Simulation summary

Ni6Ge2Si [P-62m] | DFT (PBEsol) | lowest zone-center optical phonon frequency (negative if imaginary) 115.5 cm-1 | phonon-induced electrical resistivity parallel to the basal plane at 300 K 19.04 μΩ cm | e-ph resistivity at 300 K (I ∥ c) 13.21 μΩ cm | electron-phonon coupling parameter 0.230 | electron MFP at 300 K 9.889 nm
NaCuHgSnSSe3 [P1] | PBEsol0 | calculated Eg^dir 1.515 eV
PdTeI2 [P2_1/m] | GAM | calculated energy band gap 0.00 eV
SrLaNaSSe2 [Cmcm] | SOGGA | calculated Eg^dir 2.029 eV
In2S [R-3m] | r2SCAN meta-GGA | lowest zone-center optical phonon frequency (negative if imaginary) 42.77 cm-1
NbVB4 [Pmmm], 1 + 1 superlattice | r2SCAN meta-GGA | enthalpy of formation -0.73 eV per atom
cubic BP, +4.5% shear, axes [110] and [001] | HSE06 hybrid DFT | lowest zone-center optical phonon frequency (negative if imaginary) 817.3 cm-1
Ca2Al2In [Immm] | DFT (PBEsol) | enthalpy of formation -0.27 eV per atom
Pb5SeTe4 [C2/m] | DFT (PBEsol) | enthalpy of formation -0.40 eV per atom
rock-salt CsF [Fm-3m], -0.8% [001] uniaxial strain | DFT (PBEsol) (remark: doubtful) | reciprocal of the direction-averaged inverse hole effective mass 1.755 m0
BaCaIrAgN [Imma], biaxially strained by +1% in the (001) plane | DFT (PBEsol) | lowest zone-center optical phonon frequency (negative if imaginary) 16.28 cm-1
Ag2Ga2S3Se [R3m] | r²SCAN+D3(BJ) | N(E) within ~0.2 eV of EF 0.359 states/eV per atom